Simulation summary

| Formula | Space group | System | Method | N self-force constant along the softest principal axis [eV/Å²] | on-site force constant of N along the intermediate principal axis [eV/Å²] | on-site force constant of N along the stiffest direction [eV/Å²] |
|---|---|---|---|---|---|---|
| β-Ga2O3 | C2/m | interstitial N, neutral, 1 unpaired electron | hybrid DFT (HSE06) | 5.1 | 30.3 | 52.7 |